SnZn3MgO6 (R3m, No. 160) (-1% [1-100] uniaxial strain) was studied in SevenNet-l3i5 (machine-learned potential), where its ΔE vs. the undeformed cell equals 0.452 meV per atom and its stress along the uniaxial loading direction (positive for tension) equals -1.169 GPa.
Within PET-OMAD-S (machine-learned potential), GeSi3 (P3m1, No. 156) is found to have a V/N of 20.6 Å³/atom.